Simulation summary

## MgBC in P6̄m2, #187, Cl-for-B substitution, 12.5% Cl
RPBE results
near-Fermi-level density of states (DOS, window half-width ≈ 0.4 eV): 0.270 states/eV per atom

## Zr₆NiTe₂ (zirconium nickel telluride) in P6̄2m, #189
r2SCAN results
near-Fermi-level density of states (DOS, window half-width ≈ 0.4 eV): 0.631 states/eV per atom

## rutile VO2 in P42/mnm, W substituting for V, 1 in 8
vdW-DF-C09 results
near-Fermi-level density of states (DOS, window half-width ≈ 0.4 eV): 0.486 states/eV per atom
near-EF spin polarization: 78.74 %
total magnetization of the cell: 8.98 μ_B
highest spin moment of any atom: 1.295 μ_B

## B2 RuAl in Pm-3m, neutral Al vacancy, 32-atom cell
r²SCAN+SOC results
near-Fermi-level density of states (DOS, window half-width ≈ 0.4 eV): 0.805 states/eV per atom